Computed values

Within GGA-PBE, CaPbTi2O5Te in Amm2 is found to have a volume of 17.6 Å³/atom.
Li4C2PN3 in Amm2 (+1.2% uniaxial strain along [001]) was studied in GGA-PBEsol, where its calculated band gap equals 2.16 eV.
Within r2SCAN+D3(BJ), In5Ga3Se8 in P3m1 is found to have a volume of 27.6 Å³/atom.
InGa3Se3S in P3m1 (under biaxial strain of +1% in the (0001) plane) was studied in r2SCAN+D3(BJ), where its lattice constant a equals 3.808 Å, its lattice constant c equals 16.06 Å, its density equals 4.882 g/cm³, its mean distance to the nearest neighbour equals 2.476 Å, its shortest distance from Ga to its first shell of neighbours equals 2.403 Å and its longest distance from Ga to its first shell of neighbours equals 2.614 Å.